Simulation summary

Task: estimate the r2SCAN+rVV10 result for polar orthorhombic (Pca21) ZrO2 with Ho on 18.8% of the cation sites and compensating vacancies on 4.69% of the O sites (stress-free, one quasi-random Zr26Ho6O61 cell) (remark: the polar phase is strongly distorted; a more distorted form of the stress-free polar phase is lower).
Answer: mean Bader charge of Ho 2.19 e, mean Bader charge of Zr 2.68 e and mean Bader charge of O -1.36 e